We ran MACE-MPA-0 (machine-learned potential) on TiCr3 (Immm) and found that its E_f is 0.05 eV/atom. When cubic BaSiCl6 (No. 225) is calculated with r²SCAN, the density is 2.163 g/cm³, the mean NN distance is 2.320 Å, the unit cell dimension a is 10.51 Å and the avg. NN distance (Cl) is 2.217 Å. When tetragonal LaTaO4 (No. 88) (+1.2% biaxial strain in the (001) plane) is calculated with GGA-PBEsol, the lowest Γ-point phonon frequency excluding acoustic modes (imaginary reported as negative) is 65.89 cm-1. When trigonal Y2SSeH2 (No. 164) is calculated with vdW-DF3-opt2 (remark: without LO-TO splitting), the highest phonon wavenumber at q = 0 (without LO–TO splitting) is 1167 cm-1.